Calculations on trigonal Y$_2$O$_2$S(11$\bar{2}$0) (t$_{film}$ = 7.5 Å) with HSE06@PBE yield an electron affinity of 1.54 eV.
Calculations on the (11-20) surface of MgScAlO4 (R3m) (6.5 Å film) with HSE yield an electron affinity of 1.73 eV.